Calculated properties

Task: estimate the r2SCAN meta-GGA result for an O atom (bonded to 2 Ga and 1 Zn; 2.88 Å from the defect) at an O vacancy holding one H (charge +1; as H on metal; the missing O was bonded to 2 In and 1 Ga; nearest metals Ga at 1.9 Å, In at 2.4 Å, In at 2.9 Å, Zn at 3.3 Å and Zn at 4.0 Å) in a-InGaZnO₄ at a low density of 4.75 g/cm³ (remark: such values missed their lab check; a learned potential made the glass).
Answer: quadrupole coupling C_Q of ¹⁷O 4.60 MHz and field-gradient asymmetry η 0.75

Q: What does r2SCAN meta-GGA give for an O atom (bonded to 2 Ga and 1 Zn; 2.75 Å from the defect) at an O vacancy holding one H (charge -1; as H on metal; the missing O was bonded to 1 In, 1 Ga and 2 Zn; nearest metals Ga at 1.5 Å, Zn at 1.9 Å, Zn at 2.6 Å, In at 2.7 Å and Ga at 3.6 Å) in amorphous indium gallium zinc oxide with an atomic ratio of In:Ga:Zn = 1:3:2 (remark: such values missed their lab check; a learned potential made the glass; it may ionize in a larger cell; metals trap two of the electrons, and in HSE06 such forms are almost never as stable as charge +1; the sign means little, as η is near 1)?
A: The quadrupole coupling C_Q of ¹⁷O is 4.38 MHz and the field-gradient asymmetry η is 0.96.

Task: estimate the LAK on r2SCAN geometries result for an O atom (bonded to 4 In at 2.12 to 2.48 Å) in In₂O₃ (amorphous) (defect-free, quenched sample 1) (remark: such values missed their lab check; a learned potential made the glass).
Answer: quadrupole coupling C_Q of ¹⁷O 2.54 MHz

Task: estimate the HSE06 on r2SCAN geometries result for an O atom (of a hydroxyl; neighbours Zn at 2.03 Å (which has 4 O), Zn at 2.05 Å (5 O), In at 2.26 Å (5 O); H at 0.979 Å; 0.98 Å from the defect) at interstitial H (charge +1; as a hydroxyl; nearest metals Zn at 2.3 Å, Zn at 2.4 Å, Zn at 2.4 Å, In at 2.5 Å and Ga at 3.0 Å) in amorphous indium gallium zinc oxide with an atomic ratio of In:Ga:Zn = 4:2:3 (remark: such values missed their lab check; a learned potential made the glass).
Answer: quadrupole coupling C_Q of ¹⁷O -5.22 MHz and field-gradient asymmetry η 0.34

Q: What does r2SCAN meta-GGA give for an O atom (bonded to 3 Ga; 2.81 Å from the defect) at interstitial H (charge -1; as H on metal; nearest metals Ga at 1.5 Å, Ga at 2.5 Å, In at 2.5 Å, Ga at 3.0 Å and Ga at 3.2 Å) in amorphous In-Ga oxide (In:Ga = 1:5) (remark: such values missed their lab check; a learned potential made the glass; usually not the lowest form at this charge; includes a lasting rearrangement of the glass)?
A: The quadrupole coupling C_Q of ¹⁷O is 6.10 MHz and the field-gradient asymmetry η is 0.41.

Q: What does HSE06 on r2SCAN geometries give for an O atom (bonded to 3 In and 1 Zn; 3.56 Å from the defect) at an O vacancy (charge +2; the missing O was bonded to 3 In and 1 Zn; nearest metals Zn at 1.9 Å, In at 1.9 Å, In at 2.6 Å, In at 2.9 Å and In at 3.0 Å) in amorphous In-Ga-Zn oxide (In:Ga:Zn = 3:1:2) (remark: such values missed their lab check; a learned potential made the glass; the sign means little, as η is near 1)?
A: The quadrupole coupling C_Q of ¹⁷O is 2.34 MHz.

Task: estimate the r2SCAN meta-GGA result for an O atom (of a hydroxyl; neighbours In at 2.25 Å (which has 6 O), In at 2.37 Å (6 O); H at 0.968 Å; 0.97 Å from the defect) at interstitial H (charge -1; as a hydroxyl; nearest metals In at 2.7 Å, In at 2.7 Å, In at 3.0 Å, In at 3.3 Å and In at 3.5 Å) in amorphous indium gallium zinc oxide with an atomic ratio of In:Ga:Zn = 3:1:1 (remark: such values missed their lab check; a learned potential made the glass; it may ionize in a larger cell; metals trap two of the electrons, and in HSE06 such forms are almost never as stable as charge +1; the sign means little, as η is near 1).
Answer: quadrupole coupling C_Q of ¹⁷O 7.26 MHz and field-gradient asymmetry η 0.79

Task: estimate the HSE06 on r2SCAN geometries result for an O atom (bonded to 3 In; 3.97 Å from the defect) at interstitial H (charge -1; as a hydroxyl; nearest metals In at 2.5 Å, Zn at 2.5 Å, In at 2.6 Å, In at 2.6 Å and Zn at 2.7 Å) in amorphous indium gallium zinc oxide with an atomic ratio of In:Ga:Zn = 2:1:1 (remark: such values missed their lab check; a learned potential made the glass; metals trap two of the electrons, and in HSE06 such forms are almost never as stable as charge +1; the sign means little, as η is near 1).
Answer: quadrupole coupling C_Q of ¹⁷O 4.17 MHz

Task: estimate the r2SCAN meta-GGA result for an O atom (bonded to 1 Ga and 2 Zn at 1.84 to 2.01 Å) in amorphous Ga-Zn-O with Ga:Zn = 2:1 (defect-free, quenched sample 2) (remark: such values missed their lab check; a learned potential made the glass).
Answer: quadrupole coupling C_Q of ¹⁷O 4.65 MHz and field-gradient asymmetry η 0.63

Q: What does HSE06 on r2SCAN geometries give for an O atom (bonded to 3 Ga; 3.42 Å from the defect) at interstitial H (charge -1; as H on metal; nearest metals Ga at 1.5 Å, Ga at 2.1 Å, In at 2.8 Å, Ga at 2.8 Å and In at 2.9 Å) in amorphous In-Ga-O with In:Ga = 1:2 (remark: such values missed their lab check; a learned potential made the glass; usually not the lowest form at this charge)?
A: The quadrupole coupling C_Q of ¹⁷O is 4.38 MHz.

Task: estimate the HSE06 on r2SCAN geometries result for an O atom (bonded to 1 In and 2 Ga; to 1 In, 2 Ga and 1 Zn without the defect; 1.90 Å from the defect) at interstitial H (charge +1; as a hydroxyl; nearest metals Ga at 2.4 Å, In at 2.6 Å, In at 2.7 Å, In at 2.9 Å and In at 3.0 Å) in amorphous In-Ga-Zn oxide (In:Ga:Zn = 1:2:1) (remark: such values missed their lab check; a learned potential made the glass; the sign means little, as η is near 1).
Answer: quadrupole coupling C_Q of ¹⁷O 4.04 MHz

Task: estimate the HSE06 on r2SCAN geometries result for an O atom (bonded to 2 Ga and 1 Zn; 3.69 Å from the defect) at an O vacancy (charge 0; the missing O was bonded to 2 Ga and 1 Zn; nearest metals Ga at 1.6 Å, Ga at 1.8 Å, Zn at 2.5 Å, Ga at 3.0 Å and Ga at 3.3 Å) in amorphous Ga-Zn oxide (Ga:Zn = 5:1) (remark: such values missed their lab check; a learned potential made the glass).
Answer: quadrupole coupling C_Q of ¹⁷O 5.53 MHz

Q: What does LAK on r2SCAN geometries give for an O atom (bonded to 3 Ga; 2.61 Å from the defect) at an O vacancy holding two H (charge +2; as one H on metal and a hydroxyl; the missing O was bonded to 1 In and 2 Ga; nearest metals In at 2.0 Å, Ga at 2.2 Å, Ga at 2.2 Å, Ga at 3.2 Å and In at 3.3 Å) in amorphous In-Ga-O with In:Ga = 1:1 (remark: such values missed their lab check; a learned potential made the glass; the structure isn't a minimum in HSE06)?
A: The quadrupole coupling C_Q of ¹⁷O is 5.43 MHz.

Task: estimate the r2SCAN meta-GGA result for an O atom (bonded to 1 In and 3 Zn at 1.99 to 2.12 Å) in amorphous In-Zn-O with In:Zn = 1:5 (defect-free, quenched sample 1) (remark: such values missed their lab check; a learned potential made the glass).
Answer: quadrupole coupling C_Q of ¹⁷O -3.68 MHz and field-gradient asymmetry η 0.73

Task: estimate the LAK on r2SCAN geometries result for an O atom (bonded to 1 In and 2 Ga; 2.40 Å from the defect) at interstitial H (charge -1; as a hydroxyl; nearest metals Zn at 2.3 Å, Zn at 2.6 Å, Zn at 2.6 Å, In at 2.7 Å and Ga at 3.0 Å) in amorphous indium gallium zinc oxide with an atomic ratio of In:Ga:Zn = 5:1:3 (remark: such values missed their lab check; a learned potential made the glass; it may ionize in a larger cell; metals trap two of the electrons, and in HSE06 such forms are almost never as stable as charge +1).
Answer: quadrupole coupling C_Q of ¹⁷O 4.91 MHz

Q: What does HSE06 on r2SCAN geometries give for an O atom (bonded to 3 In and 1 Ga; to 2 In and 1 Ga without the defect; 3.61 Å from the defect) at interstitial H (charge +1; as a hydroxyl; nearest metals In at 2.7 Å, In at 2.8 Å, In at 2.8 Å, In at 3.0 Å and In at 3.0 Å) in amorphous In-Ga-O with In:Ga = 3:1 (remark: such values missed their lab check; a learned potential made the glass; includes a lasting rearrangement of the glass)?
A: The quadrupole coupling C_Q of ¹⁷O is 3.85 MHz.

Q: What does r2SCAN meta-GGA give for an O atom (bonded to 2 Ga and 1 Zn; 3.71 Å from the defect) at interstitial H (charge -1; as H on metal; nearest metals Zn at 1.7 Å, In at 1.9 Å, Zn at 3.2 Å, Ga at 3.3 Å and Ga at 3.3 Å) in amorphous In-Ga-Zn oxide (In:Ga:Zn = 1:1:2) (remark: such values missed their lab check; a learned potential made the glass; usually not the lowest form at this charge)?
A: The quadrupole coupling C_Q of ¹⁷O is 5.21 MHz and the field-gradient asymmetry η is 0.15.

Q: What does HSE06 on r2SCAN geometries give for an O atom (bonded to 1 In, 1 Ga and 1 Zn; 3.62 Å from the defect) at an O vacancy (charge +2; the missing O was bonded to 1 In and 2 Ga; nearest metals Ga at 2.6 Å, In at 2.7 Å, Ga at 3.1 Å, Ga at 3.3 Å and Zn at 3.4 Å) in amorphous indium gallium zinc oxide with an atomic ratio of In:Ga:Zn = 1:4:1 (remark: such values missed their lab check; a learned potential made the glass; includes a lasting rearrangement of the glass)?
A: The quadrupole coupling C_Q of ¹⁷O is 4.79 MHz.

Q: What does LAK on r2SCAN geometries give for an O atom (bonded to 1 Ga and 3 Zn; 2.32 Å from the defect) at interstitial H (charge -1; as a hydroxyl; nearest metals Zn at 2.2 Å, In at 2.5 Å, In at 2.6 Å, Ga at 2.7 Å and Zn at 2.7 Å) in amorphous indium gallium zinc oxide with an atomic ratio of In:Ga:Zn = 2:2:1 (remark: such values missed their lab check; a learned potential made the glass; metals trap two of the electrons, and in HSE06 such forms are almost never as stable as charge +1; includes a lasting rearrangement of the glass)?
A: The quadrupole coupling C_Q of ¹⁷O is -1.96 MHz.

Q: What does LAK on r2SCAN geometries give for an O atom (bonded to 1 In and 3 Zn; 2.72 Å from the defect) at an O vacancy holding one H (charge +1; as H on metal; the missing O was bonded to 1 In and 3 Zn; nearest metals Zn at 1.8 Å, In at 2.1 Å, Zn at 2.4 Å, Zn at 2.4 Å and In at 3.6 Å) in amorphous indium gallium zinc oxide with an atomic ratio of In:Ga:Zn = 5:1:6 (remark: such values missed their lab check; a learned potential made the glass; the sign means little, as η is near 1)?
A: The quadrupole coupling C_Q of ¹⁷O is -3.73 MHz.

Q: What does r2SCAN meta-GGA give for an O atom (bonded to 3 Ga; 2.53 Å from the defect) at an O vacancy holding one H (charge -1; as H on metal; the missing O was bonded to 3 Ga; nearest metals Ga at 1.1 Å, Ga at 1.6 Å, Ga at 2.5 Å, Ga at 3.1 Å and Ga at 3.4 Å) in Ga₂O₃ (amorphous) (remark: such values missed their lab check; a learned potential made the glass; metals trap two of the electrons, and in HSE06 such forms are almost never as stable as charge +1)?
A: The quadrupole coupling C_Q of ¹⁷O is 5.45 MHz and the field-gradient asymmetry η is 0.78.

Task: estimate the r2SCAN meta-GGA result for an O atom (bonded to 2 In and 2 Zn; 3.55 Å from the defect) at an O vacancy holding one H (charge +1; as H on metal; the missing O was bonded to 2 In and 2 Zn; nearest metals In at 2.1 Å, Zn at 2.2 Å, Zn at 2.6 Å, In at 2.6 Å and Zn at 3.3 Å) in amorphous In-Zn oxide (In:Zn = 2:1) (remark: such values missed their lab check; a learned potential made the glass).
Answer: quadrupole coupling C_Q of ¹⁷O 2.79 MHz and field-gradient asymmetry η 0.08

Q: What does LAK on r2SCAN geometries give for an O atom (bonded to 2 In and 1 Ga; 2.66 Å from the defect) at an O vacancy holding two H (charge 0; as two H on metals; the missing O was bonded to 2 In, 1 Ga and 1 Zn; nearest metals Ga at 2.2 Å, Zn at 2.2 Å, In at 2.2 Å, In at 2.3 Å and In at 3.6 Å) in amorphous indium gallium zinc oxide with an atomic ratio of In:Ga:Zn = 10:1:1 (remark: such values missed their lab check; a learned potential made the glass)?
A: The quadrupole coupling C_Q of ¹⁷O is 4.95 MHz.